First-principles data

* tetragonal NaPd₂Si₂ (I4/mmm): DFT (PBEsol) rise of pressure for each kelvin at fixed volume and 300 K by PBEsol 4.00 MPa/K
* monoclinic Be₂P₂S₆ (C2/m): r2SCAN+rVV10 mean electron mass 0.52 electron masses
* SiB4S4 (I-4): r2SCAN+rVV10 density 2.79 g/cm³, cohesive energy 5.03 eV/atom
* monoclinic Bi₂ClInS₄ (C2/m): hybrid DFT (HSE06) calculated least direct gap 2.52 eV